Within r²SCAN, the Br–vacancy complex in cubic iridium in Fm3̄m (Br at a site neighboring 12 Ir) (remark: not checked against measurements; the small cell strains the interstitial, raising its energy) is found to have an Eb of interstitial Br to the vacancy (no ZPE, Eb > 0 for attraction) of 7.81 eV and a ZPE-corrected binding energy of interstitial bromine to the vacancy (positive for attraction) of 7.86 eV.